DFT results

triclinic AlAgClBr₃ in P1, no. 1
functional: PBEsol+D3(BJ)
calculated band-gap energy: 3.2 eV

cubic AlWTi₂ in Fm3̄m, no. 225, neutral antisite aluminum on the tungsten sublattice, 32-atom supercell, referenced to the pure elements
functional: TM
remark: doubtful: it includes the strain energy of another functional's geometry
formation enthalpy: -1.3 eV

tetragonal CuPt₄Fe₃ in P4/mmm, no. 123
functional: HSE06 hybrid DFT
formation energy per atom: -0.5 eV per atom

monoclinic Pd₈MgCa₃ in Cm, no. 8, neutral interstitial carbon atom, 36-atom supercell, referenced to the pure elements
functional: HSE06 hybrid DFT
remark: doubtful: it includes the strain energy of another functional's geometry
formation enthalpy: 2.2 eV

orthorhombic GaZnAuTi in Pmmm, no. 47, neutral antisite gallium on the gold sublattice, 32-atom supercell, referenced to the pure elements
functional: HSE06 hybrid DFT
remark: doubtful: it includes the strain energy of another functional's geometry
formation enthalpy: -0.4 eV

rhombohedral In₃Ca₄ in R3̄, no. 148, neutral calcium-site vacancy (next to 2 Ca and 6 In), 28-site supercell, μ_In at the In-rich limit
functional: r²SCAN+SOC
remark: doubtful: it includes the strain energy of another functional's geometry
formation enthalpy: -0.3 eV

tetragonal PdRh₂La₂ in P4/mbm, no. 127
functional: optB88-vdW
mean density of states in a window of roughly ±0.2 eV centred on E_F: 0.469 states/eV per atom

tetragonal NbTa₂O₆ in P4₂/mnm, no. 136
functional: MACE-MPA-0 (machine-learned potential)
volume per atom: 12 A^3/atom

monoclinic Zr₂Sc₂O₇ in C2/m, no. 12
functional: DFT (PBEsol)
calculated band-gap energy: 4.3 eV

triclinic ReSTe in P1̄, no. 2, two-dimensional crystal, 1-layer-thick film
functional: HSE06+D3
ionization energy: 5.5 eV

Pt10NiPd in Cm
functional: r2SCAN meta-GGA
remark: doubtful
volume per atom: 15 A^3/atom

(101̄0)-oriented trigonal IrRu surface in P3̄m1, no. 164, 4.7 Å slab
functional: r2SCAN meta-GGA
surface formation energy: 2.8 J m-2

HfTaS2Se2 in C2/m, sheet, 4 layers
functional: HISS
calculated band-gap energy: 0.0 eV

cubic BiIrTh in F4̄3m, no. 216
functional: PET-MAD-S 1.6+D3(BJ) (machine-learned potential)
speed of sound (longitudinal, polycrystalline): 3.452 km s⁻¹
transverse wave speed c_T in a polycrystalline solid: 1.558 km s⁻¹
Debye temperature (elastic): 176.2 K

monoclinic Al₂Fe₈Si in C2/m, no. 12
functional: N12
net spin moment: 1.0 μ_B/atom

tetragonal RhFeSrP₂ in I4̄m2, no. 119
functional: r2SCAN meta-GGA
cell parameter a: 3.859 Å
lattice parameter c: 11.78 Å
ρ_calc: 5.838 g/cm³
mean distance to the closest neighbouring atom: 2.462 Å
avg. distance from Sr to its 22 NNs: 3.537 Å

tetragonal In₂La₅As in I4/mcm, no. 140, germanium-on-arsenic substitution, substitution level 1/4
functional: optPBE-vdW
mean density of states in a window of roughly ±0.4 eV centred on E_F: 1.017 states/eV per atom

rhombohedral BiY₃O₆ in R3̄, no. 148, arsenic-on-bismuth substitution (site 2 of 2), substitution level 1/4
functional: DFT-LDA
calculated maximum bandgap in the neighbourhood of the Fermi energy: 2.932 eV
calculated HOMO-LUMO gap: 2.932 eV

monoclinic Ni₂CuAgRu₂ in Pm, no. 6
functional: PET-OMat-S (machine-learned potential)
mixing energy relative to Ru₂AgCu₃ and Ru₂AgNi₃ in the Amm2 structure: 16.57 meV/atom

monoclinic Au₄Ta in C2/m, no. 12, titanium-on-tantalum substitution, substitution level 1/6
functional: AM05
mean density of states in a window of roughly ±0.4 eV centred on E_F: 0.677 states/eV per atom

(001)-oriented monoclinic CrAgSrTe₃ surface in P2₁/m, no. 11, 9.4 Å slab
functional: HSE06 hybrid DFT
largest local spin magnetic moment μ_spin: 3.714 μ_B

Ti2PdSi2 in C2/m, neutral Si-on-Pd antisite, 30-atom cell
functional: AM05
mean density of states in a window of roughly ±0.4 eV centred on E_F: 0.596 states/eV per atom

(112̄0)-oriented rhombohedral SnGe₄SSe₄ surface in R3m, no. 160, 7.9 Å slab
functional: DFT (PBEsol)
surface formation energy: 0.3 J m-2

rhombohedral dimolybdenum carbide (Mo₂C) in R3̄m, no. 166, (112̄0) surface plane, 7.4 Å slab
functional: HISS
mean density of states in a window of roughly ±0.2 eV centred on E_F: 0.491 states/eV per atom